Within PET-OMAD-S (machine-learned potential), Zr$_{3}$Ag$_{3}$Cu$_{2}$ (P$\bar{6}$2m, No. 189) is found to have a formation enthalpy of -0.10 eV per atom.
Ti3VC2Si2 (P3m1) was studied in HSE06, where its formation enthalpy equals -0.84 eV per atom.
Within PET-OMAD-S (machine-learned potential), HfZrCSe (P$\bar{6}$m2, No. 187) is found to have a formation enthalpy of -1.30 eV per atom.
Ta$_{2}$Co$_{3}$Ni (R$\bar{3}$m, No. 166) was studied in SevenNet-l3i5 (machine-learned potential), where its volume per atom equals 12.7 Å³ per atom.
Within PBEsol, Te$_{3}$SeO$_{8}$ (C2, No. 5) (at 2 gigapascals) is found to have a wavenumber of the lowest-lying optical phonon at the Brillouin zone centre (negative if imaginary) of 62.20 cm⁻¹.
ScBi$_{3}$Se$_{4}$Cl$_{4}$ (Cm, No. 8) was studied in r²SCAN+D3(BJ), where its hole effective mass m$_{h}$* harmonically averaged over directions equals 1.633 m_e, its highest Gamma-point phonon wavenumber of the calculated cell equals 288.2 cm⁻¹ and its ΔH$_{mix}$ relative to BiSeCl (P63mc) and ScSeCl (P63mc) equals -6.622 meV per atom.
BaMg$_{2}$Zn$_{2}$ (Cmmm, No. 65) was studied in PET-OMat-S (machine-learned potential), where its G$_{Hill}$ equals 12.66 GPa, its VRH-averaged elastic modulus E equals 32.50 GPa, its VRH Poisson's ratio equals 0.284, its v$_{L}$ (polycrystal) equals 3.252 km s⁻¹, its polycrystalline transverse sound velocity equals 1.786 km s⁻¹ and its Debye characteristic temperature from elastic data equals 198.8 K.
Within PET-OMat-S+D3(BJ) (machine-learned potential), CdIn$_{2}$GeSb$_{3}$As (Cm, No. 8) is found to have a formation enthalpy of 0.02 eV per atom.
Cu$_{3}$PS$_{4}$ (P$\bar{4}$3m, No. 215) (at the lattice parameters of Cu$_{3}$PSe$_{4}$) was studied in PET-MAD-S 1.6 (machine-learned potential), where its wavenumber of the lowest-lying optical phonon at the Brillouin zone centre (negative if imaginary) equals 56.79 cm⁻¹.
L21 NbCo$_{2}$Al (+1.6% biaxial strain in (001), no Poisson relaxation) was studied in MACE-MPA-0 (machine-learned potential), where its wavenumber of the lowest-lying optical phonon at the Brillouin zone centre (negative if imaginary) equals 134.3 cm⁻¹.
In4AuSb2As3 (Imm2) was studied in PBEsol, where its v$_{L}$ (polycrystal) equals 3.151 km s⁻¹, its polycrystalline transverse sound velocity equals 1.080 km s⁻¹ and its Debye characteristic temperature from elastic data equals 118.2 K.
Within PBEsol, TaAl$_{3}$ (P4/mmm, No. 123) (remark: doubtful) is found to have an electronic density of states near the Fermi level (within about 0.2 eV) of 0.386 states/eV per atom.